First-principles data

Formula, Space group, System, Method, Remark, Result
rhombohedral TiSi₄C₅, R3m, "N_C center (site 4 of 5), 20% N doping", PBEsol+U, doubtful, total spin magnetic moment of the cell 0.260 Bohr magnetons; highest spin moment of any atom 0.092 Bohr magnetons
GeBiSbTe₄, -, "neutral Bi_Te center (next to 3 Bi) in a sheet, supercell size: 28 atoms", DFT-PBEsol, doubtful, total spin magnetic moment of the cell 0.175 Bohr magnetons; highest spin moment of any atom 0.013 Bohr magnetons
CuCo4AlSe8, F-43m, "As substituting for Se (next to 3 Co and 1 Cu), 12.5% As", DFT (LDA), doubtful, total spin magnetic moment of the cell 0.042 Bohr magnetons; highest spin moment of any atom 0.008 Bohr magnetons
rhombohedral Al₄P₃As, R3m, "neutral V_P center (site 2 of 6), supercell size: 48 atoms", DFT-r2SCAN, doubtful, total spin magnetic moment of the cell 0.334 Bohr magnetons; highest spin moment of any atom 0.041 Bohr magnetons
alpha-cristobalite silicon dioxide, P4₁2₁2, "B_Si center, substitution level 1/8", revPBE+D3(BJ), -, total spin magnetic moment of the cell 1 Bohr magnetons; highest spin moment of any atom 0.199 Bohr magnetons
vacancy-ordered double perovskite cesium tin(IV) chloride, -, "Al_Sn center, substitution level 1/4", DFT-PBE, -, total spin magnetic moment of the cell 1 Bohr magnetons; highest spin moment of any atom 0.068 Bohr magnetons
CuPt-ordered InGaSb₂, -, "neutral Ga_Sb center (next to 1 Ga and 3 In), supercell size: 28 atoms", HSEsol, doubtful, total spin magnetic moment of the cell 0.000 Bohr magnetons
GaAl5N6, R3, "Pb substituting for Ga, 1 in 4", DFT-r2SCAN, -, total spin magnetic moment of the cell 1 Bohr magnetons; highest spin moment of any atom 0.167 Bohr magnetons
trigonal GeIn₃SbSe₇, P3m1, "neutral Ge_In center (site 2 of 3), supercell size: 36 atoms", rVV10, doubtful, total spin magnetic moment of the cell 0.334 Bohr magnetons; highest spin moment of any atom 0.041 Bohr magnetons
rhombohedral titanium cobalt antimonide (TiCoSb), R3m, "Fe_Co center, -2% biaxial strain in the (111) plane (indexed on the ordered cell), 25% Fe doping", DFT-PBEsol, "doubtful: the moment doesn't fit the electron count, so bands are partly filled on this k-mesh", total spin magnetic moment of the cell 0.574 Bohr magnetons; highest spin moment of any atom 0.474 Bohr magnetons
3C-silicon carbide, F4̄3m, "Sb_Si center, substitution level 1/27", PW91, doubtful, total spin magnetic moment of the cell 0.109 Bohr magnetons; highest spin moment of any atom 0.004 Bohr magnetons
orthorhombic MgZnSiO₄, I2₁2₁2₁, "Al_Zn center, substitution level 1/4", HSEsol, doubtful, total spin magnetic moment of the cell 0.000 Bohr magnetons; highest spin moment of any atom 0.000 Bohr magnetons